Crystal; Space group; Method; Formation energy [eV/atom]
Au3Bi2Pd; R-3m, rhombohedral; DFT (PBE); -0.08